Simulation summary

[PBEsol ΔSCF on r²SCAN+rVV10 geometries] amorphous HfO2 with 6.7 OH per nm², F atom (in ClF, which has no bond to the surface; bonded to Cl; accepting an H bond from O) of reacted ClF3 (split into ClF (with no bond to the surface) and 2 × F (on Hf)), coverage 0.84 per nm² (remark: not checked against measurements; one small patch, and a learned potential made the glass; other products may be lower; less sure, as electrons probably drifted into a level that the hole pulls down): core-level F 1s binding-energy shift (relative to F bonded to Cl in gaseous ClF3, a mean over 3 such atoms) = -3.57 eV
[PBEsol ΔSCF on r²SCAN+rVV10 geometries] uncovered (111) face of In2O3 in its bixbyite form, F atom (bonded to C; one of 6 alike) of intact adsorbed hexafluoroacetylacetone (enol), surface coverage 0.56 nm⁻² (remark: not checked against measurements): core-level F 1s binding-energy shift (relative to F bonded to C in gaseous Hhfac, a mean over 6 such atoms) = -1.63 eV
[HSE06 ΔSCF on r²SCAN+rVV10 geometries] bare wurtzite ZnO(10-10), F atom (bonded to 2 Zn of the surface) of reacted NF3 (split into FN (on O) and 2 × F (on Zn)), coverage 0.75 per nm² (remark: not checked against measurements; other products may be lower): core-level F 1s binding-energy shift (relative to F bonded to N in gaseous NF3) = -5.97 eV
[PBEsol ΔSCF on r²SCAN geometries] m-ZrO2, Sr_Zr–F_i, charge -3, atom: F with 3 Zr at 2.23 to 2.80 Å, 8 O at 2.39 to 2.85 Å and 1 Sr at 2.49 Å, part of the defect (remark: such values missed their lab check, which had only other elements): core-level F 1s binding-energy shift (relative to F on O's site at charge +1) = -2.07 eV
[r²SCAN ΔSCF on r²SCAN+rVV10 geometries] bare anatase TiO2(101), F atom (bonded to B; one of 2 alike) of intact adsorbed BF3, coverage 0.86 per nm² (remark: not checked against measurements): core-level F 1s binding-energy shift (relative to F bonded to B in gaseous BF3) = -3.87 eV, initial-state part of the F 1s shift (relative to F bonded to B in gaseous BF3) = -2.13 eV, final-state (screening) part of the F 1s shift (relative to F bonded to B in gaseous BF3) = -1.74 eV